First-principles data

ThIBr in R3m / r2SCAN+D4 (remark: the crystal is unstable) / energy to give off solid I: 1.81 eV per I atom
CsSn2I5 in I4/mcm / r2SCAN+rVV10 / energy to give off solid I: 0.76 eV per I atom / mass that the first step gives off as I: 25.3 %